{"compound": "Pd2Se3", "space_group": "Cmcm, orthorhombic", "system": "isolated sheet, 1L nanosheet", "method": "LDA", "EA [eV]": 4.5}